With rVV10, we obtain for C2H4As4 (Cc) an average distance from the As site to its first coordination shell of 2.255 Å.